| Compound | Space group | System | Functional | Remark | Formation energy from the elements [eV/atom] |
|---|---|---|---|---|---|
| AgAuGa2S4 | I-4 | 1 + 1 superlattice | PET-MAD-S 1.6 (machine-learned potential) | - | -0.56 |
| MnMoCo2Ni4 | P4/mmm | 1 + 1 superlattice | BLYP | doubtful: it includes the strain energy of another functional's geometry | 0.00 |
| CdInBiSe | R3m | - | HSE06 | doubtful: it includes the strain energy of another functional's geometry | -0.36 |
| HfSeTe | P-3m1, no. 164 | - | rev-vdW-DF2 | - | -1.08 |